Simulation summary

PBEsol gives hydrogen at the [1-10] tilt Σ3 (112) symmetric coincidence-site-lattice grain boundary in BCC Mo (areal solute density 1/0.73 nm⁻²) (remark: the same calculation in r2SCAN missed its lab check) a minimum segregation energy over all sites, relative to an interstitial site in bulk Mo (negative if bound) of -0.59 eV.